| Formula | Symmetry | Method | Bulk/shear modulus ratio | Longitudinal speed of sound [km s⁻¹] | Shear-wave speed c_s [km s⁻¹] | Average sound speed v_avg [km s⁻¹] | Debye temperature T_D [K] | κ_ph,min [W/m·K] |
|---|---|---|---|---|---|---|---|---|
| CsHg(NO3)Cl2 | P63/mmc | r2SCAN | 2.41 | 2.31 | 1.19 | 1.34 | 142 | 0.33 |